Calculated properties

Task: estimate the r2SCAN+rVV10 result for Co2PdTe6 (P-31m).
Answer: net magnetic moment μ 0.00 Bohr magnetons per atom